Compound, Space group, Theory, Degree of spin polarisation of a current flowing in the best direction [%], Maximal altermagnetic spin-splitting energy [eV], Average altermagnetic spin splitting [eV], Energy of the lowest non-altermagnetic order relative to the lowest altermagnetic order [meV per magnetic atom]
CrWO4, I41md, r2SCAN+U, 0.0, 0.00, 0.000, -29.9